{"compound": "ZnO (zinc oxide)", "system": "point defect As_Zn, +3 charge state, 1 × 10²⁰ defects per cm³, excluding scattering by free carriers, isotropic average", "method": "r2SCAN + T-matrix and Boltzmann transport", "remark": "this method missed its lab check on dopants that give free carriers; the defect's scattering is probably a little low", "lattice contribution to the thermal conductivity at 200 K [W m-1 K-1]": 37.5, "lattice contribution to the thermal conductivity at 400 K [W m-1 K-1]": 20.2, "lattice contribution to the thermal conductivity at 600 K [W m-1 K-1]": 13.8}
{"compound": "amorphous SiO2 with 4.1 OH/nm²", "system": "tetrakis(dimethylamido)molybdenum adsorbed on a full inhibitor layer of acetic acid (bound by AcOH + OH* → C2H3O2* + H2O; 3.4 per nm²), less one molecule per cell,, 1.45 nm² surface unit cell", "method": "r2SCAN+rVV10", "remark": "one patch of a glass that a learned potential made; the slab has a lower form", "minimum interatomic distance between Mo of the adsorbed molecule and O of the inhibitor layer [Å]": 2.21, "height of the precursor's Mo relative to the undisturbed layer's topmost non-H atom [Å]": 0.4, "net Bader charge of the adsorbed molecule [e]": 0.19}
{"compound": "amorphous Si3N4 with 4.3 NH2 and 4.3 NH per nm²", "system": "reaction [C6H4N3]* + Mo(CO)6 → [C6H4N3]Mo(CO)5* + CO at a full inhibitor layer of benzotriazole (bound by benzotriazole + NH2* → C6H4N3* + NH3; 3.4 per nm²), 1.16 nm² cell", "method": "HSE06-D3(BJ)//r2SCAN+rVV10", "remark": "not checked against measurements; its edge-sharing tetrahedra may be unusually reactive; one patch of a glass that a learned potential made; other bonds change too; the slab has a lower form", "ΔE‡ relative to the separated reactants [eV]": 1.11, "activation barrier from the adsorbed state [eV]": 1.80, "reaction energy with the products still adsorbed, referenced to the separated reactants [eV]": 0.60, "overall reaction energy, separated reactants to separated products [eV]": 0.61}
{"compound": "a 5-atom Ni cluster on bare TiN(111), ending in Ti", "system": "unreacted with the surface", "method": "r2SCAN+rVV10", "remark": "this method missed its lab check; the slab's magnetism may be an artefact", "energy of the heaped or upright form less the flat-lying form [eV]": 1.86}
{"compound": "halfway point of the 1/2[1-11](110) slip path in a random bcc W0.667Ti0.333 alloy", "system": "before any segregation", "method": "RPBE on r2SCAN geometries", "remark": "not checked against measurements", "GSFE [mJ/m²]": 1130}
{"compound": "amorphous In-Ga-Zn oxide (In:Ga:Zn = 2:1:1)", "system": "O atom (of those within 4 Å) whose 1s level changes most at an O vacancy holding two H (charge 0)", "method": "HSE06 on r2SCAN geometries", "remark": "such values missed their lab check; a learned potential made the glass; some sites include a lasting rearrangement of the glass", "absolute value of C_Q(¹⁷O), averaged over 6 sites [MHz]": 2.60, "minimum absolute nuclear quadrupole coupling constant C_Q of oxygen-17 among 6 sites [MHz]": 1.58, "largest absolute ¹⁷O quadrupole coupling constant C_Q among 6 sites [MHz]": 3.59, "1σ variation over 6 sites in the unsigned ¹⁷O NMR quadrupolar coupling C_Q [MHz]": 0.65}
{"compound": "reaction CH2CH* → CH2C* + H* on Si-terminated ZrSi2(021) (axes c < a < b)", "method": "RPBE//rev-vdW-DF2", "reaction barrier measured from the adsorbed reactant [eV]": 1.03}
{"compound": "amorphous TiO2 with 4.1 OH/nm²", "system": "reaction MoCl5 → MoCl4* + Cl* at a full inhibitor layer of aniline (bound by aniline + OH* → C6H6N* + H2O; 2.7 per nm²), less one molecule per cell,, at a gas pressure of 10 Pa, in a 1.46 nm² simulation cell", "method": "transition-state theory on rev-vdW-DF2//r2SCAN+rVV10", "remark": "not checked against measurements; one patch of a glass that a learned potential made; the product can fall back, so it assumes a further step that takes 1 s; with estimated vibrations", "log10 of the net rate per site in s⁻¹ at 250 °C, ignoring competing reactions": -4.3, "log10 of the net rate per site in s⁻¹ at 400 °C, ignoring competing reactions": -6.4, "log10 of the net rate per site in s⁻¹ at 550 °C, ignoring competing reactions": -7.8}
{"compound": "the gas-phase dissociative electron attachment e⁻ + GeH3(OtBu) → GeH3⁻ + OtBu", "method": "PBE0-D3(BJ)//ωB97X-D3(BJ)", "remark": "not checked against measurements", "thermodynamic threshold (T = 0 K) [eV]": 1.97}
{"compound": "amorphous In-Ga-Zn oxide (In:Ga:Zn = 10:1:1)", "system": "mean spectrum of 8 random O atoms, defect-free, quenched sample 4, 1 eV broadening, energy scale calibrated to ZnO's measured peak", "method": "r2SCAN with half a core hole", "remark": "such values missed their lab check; a learned potential made the glass", "O K-edge XANES onset energy at σ = 0.25 Mb [eV]": 531.09, "centre of gravity of the oxygen K-edge X-ray absorption spectrum over 528–548 eV [eV]": 538.45, "1st peak energy in O K-XANES (of 2 peaks) [eV]": 533.1, "hν at the 2nd of 2 O K-edge absorption maxima [eV]": 537.8}
{"compound": "free pair of neutral nitrogen and antimony atoms", "system": "energies in the center-of-mass system, classical scattering by the repulsive branch of the lowest state identified", "method": "scalar-relativistic PBE0", "remark": "not checked against measurements", "σMT(E = 100 eV) [Å²]": 3.04, "σMT(E = 300 eV) [Å²]": 1.74, "σMT(E = 1000 eV) [Å²]": 0.845, "σMT(E = 3000 eV) [Å²]": 0.374}
{"compound": "bare (100) facet of TiC", "system": "etch step HCl(g) → Cl (on 1 Ti) + H (on 1 C) (HCl breaking its H-Cl bond), surface unit cell of 1.21 nm²", "method": "r2SCAN+rVV10", "remark": "not checked against measurements", "product energy with respect to the separated reactants [eV]": -1.28}
{"compound": "CuAu-I ordered InGaAs2", "space_group": "P-4m2", "system": "point defect V_In, total spin moment of 2 μB in the -1 charge state and 1 μB in the -2 charge state", "method": "DD-r2SCAN", "remark": "such values missed their lab check", "emission bandwidth at 0 K for hole capture by a center of charge -2 [eV]": 0.09}
{"compound": "C2H6(ads) → C2H5(ads) + H(ads) on Si-terminated C54-phase TiSi2(111)", "method": "optB88-vdW//rev-vdW-DF2", "remark": "the same calculation in rev-vdW-DF2 missed its lab check", "reaction barrier measured from the adsorbed reactant [eV]": 1.47, "ETS relative to the gas-phase reactant [eV]": 1.19}
{"compound": "the Σ9 (114)[1-10] symmetric tilt grain boundary in fcc Ir", "method": "r²SCAN", "remark": "not checked against measurements; a lower structure may exist; the work of separation may be too high; may not be converged", "work of separation into two free surfaces [J/m^2]": 4.85}
{"compound": "transition state of the gas-phase reaction Si(CH3)3(NHSi(CH3)3) + SiCl(OSiH3)3 → SiCl(CH3)3 + Si(CH3)3(NHSi(OSiH3)3)", "system": "singlet path; second reactant: a molecular model of a chloride; surface modeled: silica", "method": "ωB97X-D3(BJ)", "length of the forming Si–N bond [Å]": 1.75, "Mayer's bond order for the nascent silicon-nitrogen bond": 1.00}